Simulation summary

When Na$_{2}$PtS$_{2}$ (space group Immm, #71) is calculated with OFR2 (remark: doubtful), the electron effective mass m* is 0.41 m_0.